Calculated properties

Compound & Space group & System & Theory & Remark & Result \\
\hline
gaseous Hf(NHtBu)(OMe)3 & - & name: (tert-butylamido)trimethoxohafnium & binary-encounter-Bethe (BEB) theory on G0W0 levels//ωB97X-D3(BJ) & not checked against measurements & 10 eV total electron ionisation (EI) cross-section 0.285 Å²; 12 eV total electron ionisation (EI) cross-section 1.51 Å²; 15 eV total electron ionisation (EI) cross-section 4.67 Å²; 20 eV total electron ionisation (EI) cross-section 12.1 Å²; 30 eV total electron ionisation (EI) cross-section 22.8 Å²; 50 eV total electron ionisation (EI) cross-section 31.8 Å² \\
hexagonal La2O3 & P-3m1 & Al on La's site next to Hf on La's site, in its lowest form at each charge & HSE06 hybrid DFT & not checked against measurements & relaxation volume in charge state -1 with the Fermi level at the valence band maximum -4.8 Å³; relaxation volume of the defect with charge -1, electron chemical potential at the CBM -5.6 Å³; change in formation energy per unit tensile biaxial strain in the (001) plane for charge state -1 with the Fermi level at the valence band maximum 190 meV/%; minimum ∂E$_{form}$/∂ε over orientations, uniaxial tension along [100] with lateral relaxation, charge state -1, Fermi level at E$_v$ -37 meV/%; max. dE_f/dε over orientations (uniaxial stress ∥ [100], tensile ε > 0, q = -1, E$_F$ = E$_{VBM}$) 67 meV/% \\
Hf in hcp Ru at the symmetric tilt grain boundary with boundary plane (11$\bar{2}$1) and rotation axis [1$\bar{1}$00] & - & solute swapped for a Ru atom 0.7 Å from the plane of the boundary, one per 0.84 nm² of boundary area & r2SCAN meta-GGA & this method missed its lab check & E$_{seg}$ relative to a substitutional site in bulk Ru (negative if bound) -0.45 eV \\
amorphous 1:4:1 indium-gallium-zinc oxide & - & O atom (bonded to 1 In and 2 Ga; 3.35 Å from the defect) at interstitial H (charge +1; as a hydroxyl; nearest metals Ga at 2.3 Å, In at 2.8 Å, Ga at 3.0 Å, Zn at 3.1 Å and Ga at 3.2 Å) & r2SCAN meta-GGA & not checked against measurements; a learned potential made the glass; includes a lasting rearrangement of the glass; without the cell's charged background, about 0.2 eV higher per unit of positive charge; with the core hole its sign may differ & O 1s binding energy shift in the initial-state approximation, relative to the O mean in the pristine film -0.09 eV; initial-state O 1s core-level binding energy shift relative to the same atom in the defect-free structure 0.07 eV \\
bare Ta(110) slab & - & surface Ta atom (bonded to H and 10 Ta, and to C and O of the adsorbate; 0.1 Å above the adsorbate-free surface's top heavy atom) beside reacted AlMe2(OiPr) (split into C5H12AlO (on Ta) and H (on Ta)), adsorbate coverage of 0.81 per nm² & RPBE ΔSCF on r2SCAN+rVV10 geometries & its lab check passed, but had no case like this; other products may be lower & Ta 4f7/2 binding energy (referenced to the Fermi level, calibrated to one measured line) 22.30 eV; Ta 4f7/2 relative binding energy (substrate line set to zero) 0.73 eV \\
first transition state in the aqueous cleavage of the Si-H bond of Si(SiH3)F2-H (a cluster model of silicon) by water (helped by H3PO4) & - & 3 further explicit waters, etchant at 1 mol/L, associative path; at this point: Si-O forms and H transfer & B3LYP-D4/C-PCM & - & Si–H distance to the leaving group 1.480 Å; absolute value of the imaginary frequency 508 cm-1; length of the forming Si–O bond 1.889 Å; angle between the incoming and leaving groups at the reaction center 88 degrees \\
GaAs(100)-(2×2), ending in As-S pairs & - & recoil ejection of As from the surface, kick along the outward normal to the As atom, which has 2 As-Ga and 1 As-S bonds to the surface and is outermost, 1.28 nm² cell at 0 K & r2SCAN+rVV10 on r2SCAN geometries & not checked against measurements & energy cost of removing a neutral arsenic atom with all atomic positions fixed 5.26 eV \\
a free-standing (001) film of 6 cation layers cut from polar orthorhombic (Pca21) HfO2 & - & polar axis c, 1×2 cell, with 2 × (OH⁻ added on the positive face and H⁺ added on the negative face), doped with 1 N for O and 1 F for O per 52 Å² cell, dopants in the outermost cation layer at the polarization's positive face & one-shot HSE06 on r2SCAN+rVV10 orbitals and geometries & the same calculation in r2SCAN+rVV10 missed its lab check; includes a lasting rearrangement of the host & seg. energy w.r.t. film centre (negative = favourable) -1.535 eV per N \\
RuTi & #221 & vacancy-mediated migration of Ni, substitutional on the Ru site, paired with V_Ru & PBEsol on r2SCAN geometries & the same calculation in r2SCAN missed its lab check; an upper bound & E$_a$ for diffusion at constant c$_v$ 3.88 eV \\
gas-phase dissociative ionization e⁻ + Y(NMe2)3 → Y(NMe2)2⁺ + NMe2 + 2 e⁻ & - & - & B2GP-PLYP-D3(BJ)//ωB97X-D3(BJ) & not checked against measurements & thermochemical onset at 0 K 8.71 eV \\
Cr adatom on Mg(0001) & - & - & transition-state theory on r2SCAN+rVV10 & this method missed its lab check on barriers; only a scale, as the barrier is under 3 kT & surface-diffusion hop rate per path, lowest-barrier direction, 25 °C 1.4e+12 s⁻¹; surface-diffusion hop rate per path, lowest-barrier direction, 100 °C 1.4e+12 s⁻¹; surface-diffusion hop rate per path, lowest-barrier direction, 250 °C 1.4e+12 s⁻¹; surface-diffusion hop rate per path, lowest-barrier direction, 400 °C 1.5e+12 s⁻¹ \\
HfZrO$_4$ & #7 & Sr–Y complex (SrHf–YHf), polar orthorhombic phase, Hf and Zr in alternate (001) planes, charge 0, spin 1/2, about C1 symmetry, nucleus: Sr with 8 O at 2.34 to 2.86 Å, part of the defect, 2.45 Å from the atom with the most spin & r2SCAN on HSE06 geometries & a lower, rearranged state exists; the isotropic part lacks core polarization & isotropic ⁸⁷Sr hyperfine coupling constant 0.90 MHz; axial part (A∥ − A$_{iso}$)/2 of the ⁸⁷Sr hyperfine interaction -0.63 MHz \\
diamond-cubic Ge & #227 & Au at a substitutional site (AuGe), at the measured lattice, charge 0, spin 1/2, about Cs symmetry, nucleus: Ge with 3 Ge at 2.41 to 2.47 Å and 1 Au at 2.48 Å, 3.89 Å from the atom with the most spin & PBEsol on HSE06 geometries & sensitive to the k-mesh & site spin magnetisation (Voronoi-cell integration) 0.011 electrons \\
4H-SiC & #186 & Mg–Si complex (MgSi–SiC), 4H polytype, charge +4, Cs symmetry, local vibrational mode: the highest of 2 found about its light atoms, mostly of atoms other than the defect's Si, in a phonon gap & r2SCAN meta-GGA & its lab check passed, but had no case like this; further local modes may be missing & harmonic wavenumber shift on replacing ¹²C with ¹³C at a neighboring site 1.97 Å from the defect Si atom -12.0 cm-1 \\
amorphous Ga-Zn oxide (Ga:Zn = 1:1) & - & Ga atom (with a share of the trapped electrons; neighbours O at 1.87, 1.93 and 2.02 Å; nearest metal Zn at 2.50 Å; 1.72 Å from the defect) at an O vacancy holding one H (charge -1; as H on metal; the missing O was bonded to 2 Ga and 1 Zn; nearest metals Zn at 1.7 Å, Ga at 1.7 Å, Ga at 2.1 Å, Zn at 3.4 Å and Ga at 3.5 Å) & LAK ΔSCF on r2SCAN geometries & not checked against measurements; a learned potential made the glass; metals trap two of the electrons; without the cell's charged background, about 0.2 eV higher per unit of positive charge & Ga 2p BE shift vs. mean Ga BE of the defect-free film -0.85 eV \\
amorphous In-Ga-Zn oxide (In:Ga:Zn = 1:3:2) & - & Zn atom (bonded to 4 O; to 5 O without the defect; 3.35 Å from the defect) at an O vacancy holding two H (charge 0; as two H on metals; the missing O was bonded to 2 Ga and 2 Zn; nearest metals Zn at 1.9 Å, Ga at 2.0 Å, Ga at 2.1 Å, Zn at 2.4 Å and Zn at 3.4 Å) & LAK on r2SCAN geometries & such values missed their lab check; a learned potential made the glass; the sign means little, as η is near 1 & ⁶⁷Zn quadrupole coupling constant (C_Q) -7.2 MHz \\
the reaction Si(CH3)2(OC(CF3)(CHC(CF3)(O)))* → hfac* + Si(CH3)2* on Cu(111) & - & hfac: hexafluoroacetylacetonate & optB88-vdW//rev-vdW-DF2 & not checked against measurements & reaction energy relative to isolated adsorbed species, without coadsorbate interactions 0.62 eV \\
α-cristobalite SiO$_2$(101) with a single-silanol density of 4.9 nm⁻² & - & reaction O-SnMe3* + NH3 → O-SnMe2(NH2)* + CH4 (co-reactant's ligand exchange; following O-H* + SnMe4 → O-SnMe3* + CH4; the grafted Sn is bonded to one O of the surface), lateral cell size 1.63 nm² & HSE06-D3(BJ)//r2SCAN+rVV10 with a ωB97M-V cluster correction & not checked against measurements & E$_{ads}$ before reaction (negative = bound) -0.60 eV; reaction energy from separated reactants to separated products -0.51 eV; energy of the adsorbed products relative to the separated reactants, prior to desorption -0.64 eV; ΔE$_{des}$ (gaseous product) 0.13 eV \\
otherwise H-covered Si(001)-2×1 & - & reaction Br* + H* → HBr(g) (recombinative desorption) at facing atoms of two dimer rows (Si-Br and Ge-H), 2.36 nm² cell & HSE06-D3(BJ)//r2SCAN+rVV10 & its k-points omit Γ, so the gap may be too wide & calculated E$_{gap}$ (thin slab, incl. surface states, before reaction) 2.40 eV; energy of the slab's highest occupied state with respect to vacuum prior to reaction -5.72 eV; E$_{LUMO}$ − E$_{vac}$ of the slab before reaction -3.32 eV; calculated E$_{LUMO}$ − E$_{HOMO}$ of the thin slab after the step (surface states counted, any volatile product removed) 1.39 eV; slab HOMO energy vs. vacuum after reaction (any gas-phase product removed) -5.31 eV; post-reaction slab LUMO (vs. vacuum, any volatile product removed) -3.92 eV \\
HfO2/SiO2 on Si(001) & - & O atom (bonded to 1 B at 1.36 Å and 1 Si at 1.67 Å with an angle of 136°; bonded to the added B; 0.3 Å into the Si from the Si/SiO2 interface at the channel's upper face) at a Si dangling bond (backed by two Si and one O) with B in place of the Si (charge 0; 1.0 Å into the Si from the Si/SiO2 interface at the channel's upper face) in a stack & r2SCAN ΔSCF on HSE06 geometries & atoms' shifts narrowly missed their lab check; one small model of the interface & E$_B$(O 1s, with defect) − E$_B$(O 1s, same atom without defect) 0.37 eV \\
a-InZnO (In:Zn = 1:3) & - & Zn atom (neighbours O at 1.87, 1.89 and 1.90 Å; nearest metal Zn at 2.72 Å; 3.52 Å from the defect) at interstitial H (charge +1; as a hydroxyl; nearest metals Zn at 2.3 Å, Zn at 2.5 Å, In at 2.6 Å, In at 2.9 Å and Zn at 2.9 Å) & LAK on r2SCAN geometries & such values missed their lab check; a learned potential made the glass; includes a lasting rearrangement of the glass & ⁶⁷Zn quadrupole coupling constant (C_Q) 55.7 MHz; asymmetry η$_Q$ of the quadrupole coupling tensor 0.21 \\
MoC & #187 & dissolved Ti, chemical potentials bounded by the elemental phases or spontaneous vacancy formation, competing compounds not considered & RPBE on r2SCAN geometries & not checked against measurements & activation energy for interstitial diffusion at equilibrium under Mo-rich conditions, referenced to the most stable site 8.99 eV; activation energy for interstitial diffusion at equilibrium under C-rich conditions, referenced to the most stable site 9.36 eV \\
inward diffusion of F at the Al-terminated NiAl(100) surface & - & 1.5 F atoms/nm², from its most stable site up to 2.15 Å deep to that 2.15 to 4.3 Å deep & RPBE on rescaled rev-vdW-DF2 geometries & not checked against measurements & zero-point-exclusive overall barrier height 1.01 eV \\
a-InGaO (In:Ga = 1:2) & - & O atom (bonded to 3 In and 1 Ga at 1.98 to 2.37 Å), defect-free, melt-quenched sample 7 & LAK on r2SCAN geometries & such values missed their lab check; a learned potential made the glass & oxygen-17 quadrupolar coupling C_Q 3.02 MHz \\